Computed values

* LiCdPSe4 in I-4, (100) surface, 12.4 Å film: DFT (r2SCAN) ionization energy 6.1 eV
* Ca4MgTe5 in R-3m, (11-20) surface, 4.4 Å film: DFT-LDA ionization energy 5.1 eV